* double perovskite Ba2ScNbO6 (Fm-3m), (110) surface: DFT (r2SCAN) surface energy 1.33 J/m2
* As4S4 (C2/c): r²SCAN+D4 energy of formation -0.16 eV/atom; vs observed: formation enthalpy -31 kJ/mol for AsS (β, 298.15 K)
* K2NaAlO3 (Cmme), (101) surface: DFT (r2SCAN) surface energy 0.72 J/m2
* strontium cobalt niobium oxide Sr3CoNbO7 (Aea2): DFT (r2SCAN) energy of formation -2.77 eV/atom
* CeMgGa intermetallic (P-62m): DFT (r2SCAN) tensile strain at the peak stress 37 %, ideal tensile strength along c 12.3 GPa
* In3AsTe3 (Cm): r²SCAN+rVV10 bulk modulus 33 GPa
* yttrium indium nitride YIn3N4 (Cm), (010) slab: DFT (r2SCAN) ionization energy 4.62 eV
* rubidium lithium manganese hydride Rb2LiMnH6 (P-3m1): hybrid DFT (HSE06) theoretical least direct gap 2.91 eV